Computed values

| compound | case | functional | remark | energy of the crystal that it was cut from relative to the bulk monoclinic (P21/c) phase [meV per cation] |
|---|---|---|---|---|
| a free-standing (001) film of 7 cation layers cut from polar orthorhombic (Pca21) ZrO2 | polar axis c, bare, faces named by its polarization as cut | HSE06 on r2SCAN+rVV10 geometries | not checked against measurements | 62.7 |
| T-phase (P42/nmc) Hf0.5Zr0.5O2 (100) film with 8 layers of metal ions and vacuum on both sides | indices based on a 3.6 × 3.6 × 5.2 Å unit cell, layered Hf/Zr ordering, 1 adsorbed H2O per face, 37 Å² surface cell | r2SCAN on r2SCAN+rVV10 geometries | not checked against measurements | 113.7 |
| a free-standing (210) film of 3 cation layers cut from antipolar orthorhombic (Pbca) HfO2 | indexed on a 10.0 × 5.2 × 5.0 Å cell, bare | LDA on r2SCAN+rVV10 geometries | not checked against measurements | 28.9 |